DFT results

Q: What does r²SCAN give for P at the Σ9 (114)[1-10] symmetric tilt grain boundary in fcc Cu (one solute atom per 1.08 nm²) (remark: only its sign was checked against measurements; the fracture surfaces are metastable)?
A: The Rice-Wang ΔW_sep per solute, no solute migration to a better surface site after cleavage (< 0 embrittling) is -0.60 eV and the change in work of separation per unit area (solute left in its as-cleaved position) is -0.09 J m⁻².